We ran r²SCAN+rVV10 on monoclinic HfO2 (P21/c) alloyed with Y and W at 6.25% and 3.12% of the metal sites, respectively (stress-free, one quasi-random Hf29Y2WO64 cell) and found that its Born effective charge Z* of Y (average) is 3.95 e, its Born effective charge Z* of Hf (average) is 5.16 e, its Born effective charge Z* of W (average) is 6.59 e and its Born effective charge Z* of O (average) is -2.56 e.
When the second transition state in the aqueous cleavage of the Si-H bond of SiH(OH)2-H by HF2⁻ (3 further explicit waters, etchant at 1 mol/L, associative path; at this point: Si-H breaks and H transfer) is calculated with B3LYP-D4/C-PCM, the Si-H bond distance (bond to the leaving group) is 1.818 Å and the magnitude of the imaginary vibrational frequency is 497 cm⁻¹.
When the etch step (*N)SiF3 + HF(g) → *NH + SiF4(g) (HF breaking the last Si-N back bond; once the site has reacted with 2 HF) on amorphous Si3N4 with 4.3 NH2 and 4.3 NH per nm² (at the Si that starts bonded to F at 1.57, F at 1.58, F at 1.59 and N at 1.68 Å, whose 1.68 Å bond breaks, 1.16 nm² cell) is calculated with r²SCAN+rVV10 (remark: its edge-sharing tetrahedra may be unusually reactive; one patch of a glass that a learned potential made; one site of one small amorphous model; the reference surface relaxed to a lower form; the surface is metastable, as it has a lower form), the slab HOMO energy vs. vacuum after reaction, with any gas-phase product removed is -4.79 eV, the lowest unoccupied energy level of the slab relative to vacuum after the reaction step and removal of any gaseous product is -0.76 eV and the change in supercell dipole along the outward surface normal, from the pre-reaction surface to the post-reaction surface free of gaseous products is 0.20 e Å.
We ran RPBE on rescaled r²SCAN geometries on an extra N atom in amorphous Ta4N (in one cell, at the most stable site, with nearby atoms Ta 2.08, Ta 2.10, Ta 2.22, Ta 2.31, Ta 2.39, Ta 2.39 Å away, without zero-point energy) (remark: not checked against measurements; a learned potential made the glass) and found that its solution energy per atom at the most stable site relative to N2 gas is -2.10 eV.